SnRb₄O₄ [P1̄, #2] by DFT-HSE06 → calculated minimum direct band gap 3.87 eV
SrBe2N2 [I4/mcm] by DFT-HSE06 → calculated minimum direct band gap 3.18 eV
kotoite-type Cd₃B₂O₆ by DFT-r2SCAN → calculated minimum direct band gap 2.11 eV
Lu6Ge4O17 [P2/c] by DFT-HSE06 → calculated minimum direct band gap 5.37 eV
Ce₄Li₂N₄Se₃ [R3̄m, #166] by DFT-HSE06 → calculated minimum direct band gap 2.03 eV
SnScSbO₆ [P312, #149] by DFT-r2SCAN → calculated minimum direct band gap 3.74 eV
WNa₂O₄ [Fddd, #70] by DFT-r2SCAN → calculated minimum direct band gap 4.98 eV
AlTlSe₂ [C2/m, #12] by HSE06+D3 → calculated minimum direct band gap 2.77 eV, density 5.82 g cm⁻³, formation energy with respect to competing phases 30 meV atom⁻¹